Simulation summary

Formula; Symmetry; System; Functional; Remark; Result
bare, unpassivated NiSi(010) (space group No. 62, Pnma setting, b shortest); -; "surface Ni atom (bonded to 5 Si, and to Cl of the adsorbate; level with the adsorbate-free surface's top heavy atom) beside reacted MoCl5 (split into Cl4Mo (on Ni and Si) and Cl (on Si)), coverage 0.89 per nm²"; r2SCAN+rVV10; "the thin slab distorts; the surface is metastable, as it has a lower form; other products may be lower"; "shortest Ni–Si bond length 2.32 angstrom; longest Ni-Si bond distance 2.52 angstrom; nickel–chlorine bond distance to the adsorbate 2.53 angstrom"
underdense amorphous InGaZnO4 of density 5.53 g/cm³; -; "In atom (neighbours O at 2.10, 2.10, 2.13, 2.18 and 2.21 Å; nearest metal Ga at 2.91 Å; 4.75 Å from the defect) at an O vacancy (charge +1; the missing O was bonded to 2 In and 1 Ga; nearest metals In at 2.0 Å, Ga at 2.0 Å, In at 2.7 Å, Ga at 2.9 Å and Zn at 3.3 Å)"; DFT-r2SCAN; "a learned potential made the glass; this form is never the stable one in HSE06"; "l = 0 component of the spin population in the atom's PAW augmentation sphere 0.003 electrons; p component of the local spin magnetization in the PAW sphere 0.003 electrons; d contribution to the atomic spin moment inside the PAW sphere 0.001 electrons"
LuSn2; #63; r2SCAN structure, axes c < a < b; DFT-r2SCAN; -; ballistic conductance per unit area across the (111) plane 0.522 ×10¹⁵ S/m²
single gas-phase pair of neutral As and Au atoms; -; lowest electronic state found, positive if the Au end is positive; scalar-relativistic r2SCAN; -; "dipole moment at a separation of 0.35 Å -2.37 D; dipole moment at a separation of 0.4 Å -2.95 D; dipole moment at a separation of 0.45 Å -3.54 D; dipole moment at a separation of 0.5 Å -4.15 D; dipole moment at a separation of 0.6 Å -2.95 D; dipole moment at a separation of 0.7 Å -2.40 D"
amorphous Hf2Si2O5N2; -; reaction Si-N + H2O → Si-OH + H-N of one molecule with one Si-N bond, at one 1.69 Å bond picked for a low transition state, with the attacked Si bonded to 3 O and 1 N, and the leaving N to 1 Si and 3 Hf at angles of 95°, 97° and 138° to the bond; r2SCAN on r2SCAN+rVV10 geometries; "the same calculation in r2SCAN+rVV10 missed its lab check on reaction energies; a learned potential made the glass; other bonds change too; the search is unsure in glasses with a metal; the attacked bond doesn't fully break"; energy change on reaction, starting from the free gas and the gas-free glass (negative when favoured) -0.43 eV
clean (0001) facet of Ru; -; "H2 adsorbed on a full inhibitor layer of HCOOH (bound by HCOOH → CHO2* + ½ H2; 7.6 per nm²), 1.57 nm² cell, gas at 10 Pa"; transition-state theory on rev-vdW-DF2//r2SCAN+rVV10; r2SCAN+rVV10 missed its lab check on layers' densities and losses; base-10 logarithm of the equilibrium fractional coverage of the intact adsorbate at 250 °C, without reactions -8.6
Re-doped 2H-WSe2 monolayer (free-standing) with Re replacing W and a neighbouring adsorbed H atom; -; -; rev-vdW-DF2; "the same atoms are lower as another defect; such values missed their lab check"; "(0/-) thermodynamic transition level above the valence band edge 1.88 eV; (0/-) thermodynamic transition level below the conduction band edge -0.28 eV; charge-state transition energy E(0/-1) on the absolute vacuum scale -3.43 eV"
reaction Ir(EtCp)(chd)* + O* → Ir(cyclo[CH2CHCHCHCHCH])(EtCp)* + OH* on Ir(111); -; chd: 1,3-cyclohexadiene; harmonic transition-state theory on rev-vdW-DF2; this method missed its lab check on barriers; "log10 of the site-normalized forward rate constant in s⁻¹ at unit coverages, 200 °C 1.1; log10 of the site-normalized forward rate constant in s⁻¹ at unit coverages, 300 °C 3.4; log10 of the site-normalized forward rate constant in s⁻¹ at unit coverages, 400 °C 5.0; log10(k_rev/s⁻¹) at 300 °C, per site at unit coverages -17.0"
Si; Fd-3m; Se on Si's site at the coherent twin boundary on (111), charge 0, relative to its site in the bulk; PBEsol on rescaled r2SCAN geometries (VASP); not checked against measurements; "site energy at 1.2 Å from the fault center (hexagonal stacking) 0.025 eV; site energy at 2.0 Å from the fault center (cubic stacking) -0.124 eV"
(101)-oriented anatase-phase TiO2 with HBr adsorbed on its previously bare surface at an areal density of 7.8 nm⁻²; -; 1.16 nm² cell; r2SCAN+rVV10; a rebuilt layer, which a real surface needn't reach; number of broken back bonds per cell 2
A-type lanthanum(III) oxide; -; complex of a lanthanum monovacancy and an oxygen monovacancy (V(La)–V(O)), charge -2, spin 1/2, on the O site with 4 La at a mean 2.39 Å, about Cs symmetry, nucleus: La with 6 O at 2.31 to 2.83 Å, with the most spin; DD-PBE0 on HSE06 geometries; the isotropic part lacks core polarization; "¹³⁹La isotropic hyperfine coupling constant 366 MHz; axial component T of the ¹³⁹La A-tensor (A∥ = a_iso + 2T) 8.96 MHz"
Al6Re; #63; -; DFT-PBEsol; -; "lattice parameter a 7.5871 angstrom; b-axis lattice constant 6.5779 angstrom; c 8.998 angstrom"